Computed values

| Compound | Space group | System | Theory | Remark | Result |
|---|---|---|---|---|---|
| Mg3BeSeTe3 | Cm | - | PET-OMAD-S (machine-learned potential) | - | heat of formation -0.75 eV per atom |
| Mn2CaP2 | P-3m1 | -0.75% uniaxial deformation along [0001] | HSE06 hybrid DFT | - | net magnetization 2.00 Bohr magnetons per atom |
| trigonal BaSi2 | P-3m1 | at 2 GPa | r²SCAN+D3(BJ) | doubtful | average v_F 5.931 10⁵ m/s |
| TiBaLi2O4 | I-42m | - | DFT (PBEsol) | without LO-TO splitting | highest-frequency Γ mode without LO–TO splitting 713 cm^-1 |
| CuPdCaP2 | I-4m2 | - | r2SCAN meta-GGA | - | basal-plane resistivity due to electron-phonon scattering at room temperature 19.23 μΩ-cm; phonon resistivity ρ_ph parallel to c at room temperature 13.47 μΩ-cm; λ 0.288; conduction-electron mean free path at room temperature 11.72 nm |
| tantalum phosphide | I4_1md | under biaxial strain of +1.6% in the (001) plane, other dimensions fixed | DFT-LDA | - | E_strain 13.31 meV per atom; mean biaxial stress (tension positive) 8.464 GPa |
| AlGaCdSTe3 | P1 | - | r2SCAN meta-GGA | - | hole eff. mass (directional harmonic avg.) 0.413 m0; maximum phonon frequency at Γ (simulation cell) 403.8 cm^-1 |
| ZrHfSi4C6 | Cm | - | HSE06 hybrid DFT | - | mean atomic volume 12.0 Å³ per atom |